DFT results

[r2SCAN meta-GGA] SrCaHf₂O₆ (strontium calcium hafnium oxide) (Pmc2₁) (remark: doubtful: two programs disagree under PBEsol): harmonic average of the effective mass of holes over crystal directions = 0.954 m₀
[PET-MAD-S 1.6 (machine-learned potential)] Cs1 F5 Rb1 Sb1 (Amm2): shear modulus (VRH average) = 9.03 GPa, VRH-averaged elastic modulus E = 23.92 GPa, Γ-point frequency of the computational cell's topmost phonon branch = 530.1 cm⁻¹, alloy formation enthalpy from the Cmcm parent compounds Rb₂SbF₅ and Cs₂SbF₅ = 6.368 meV atom⁻¹, ν_VRH = 0.325, polycrystalline longitudinal elastic wave velocity vl = 2.784 km s⁻¹
[r2SCAN+D3(BJ)] HfSnS₄ (hafnium tin sulfide) (C2/m): calculated direct band gap = 1.024 eV
[DFT-LDA] Pb₃Sc₄O₉ (lead scandium oxide) (R3̄) (remark: doubtful: it includes the strain energy of another functional's geometry): formation enthalpy = -2.8 eV atom⁻¹
[DFT (PBEsol)] CdZn₅Te₆ (cadmium zinc telluride) (P3m1) (remark: without LO-TO splitting): highest-frequency Γ mode without LO–TO splitting = 198 cm⁻¹
[DFT (PBEsol)] Hg2Zn2STe3 (Pm), at 4 GPa (remark: without LO-TO splitting): highest-frequency Γ mode without LO–TO splitting = 273 cm⁻¹
[DFT (PBEsol)] intermetallic CaZnGa₂ (R3̄m): lowest q = 0 optical phonon frequency ν_opt (minus sign if imaginary) = 66.87 cm⁻¹, phonon-limited basal-plane resistivity at 300 K = 16.22 μΩ cm, phonon-induced electrical resistivity in the c direction at 300 K = 28.25 μΩ cm, electron-phonon coupling constant λ = 0.509, electron MFP at 300 K = 7.966 nm
[DFT (PBEsol)] Ag1 Cs2 Cu1 Mg2 Se4 (C2/m) (remark: doubtful: the cell and its end members may not have kept one structure): alloy formation enthalpy from the Cmme parent compounds CsMgCuSe₂ and CsMgAgSe₂ = -0.970 meV atom⁻¹